First-principles data

Within r²SCAN, orthorhombic Hf3Ti2W intermetallic [Cmmm, no. 65] is found to have a mean nearest-neighbour (NN) distance of hafnium for a coordination number of 12 of 3.059 angstrom.
Within r²SCAN, orthorhombic ordered ScHf0.5Zr1.5Al3 [Imm2, no. 44] is found to have a mean nearest-neighbour (NN) distance of hafnium for a coordination number of 12 of 2.994 angstrom.
orthorhombic Ge2Hf2PTiZr3 [Amm2, no. 38] was studied in r²SCAN, where its mean nearest-neighbour (NN) distance of hafnium for a coordination number of 12 equals 2.986 angstrom.
orthorhombic ordered Hf0.5Ti1.5VSi2Ge [Pmm2, no. 25] was studied in PBEsol, where its mean nearest-neighbour (NN) distance of hafnium for a coordination number of 12 equals 2.814 angstrom.
orthorhombic ordered Hf0.5Ti1.5Pt3Ni3 [Fmm2, no. 42] was studied in r²SCAN, where its mean nearest-neighbour (NN) distance of hafnium for a coordination number of 12 equals 2.708 angstrom.